Computed values

triclinic MgZnSeS (space group P1, triclinic) (under biaxial strain of +1.2% in the (001) plane) was studied in r2SCAN, where its lowest q = 0 optical phonon frequency ν_opt (minus sign if imaginary) equals 63.15 cm⁻¹, its mean clamped-ion dielectric constant equals 5.169 and its long-wavelength index of refraction (isotropic average) equals 2.273.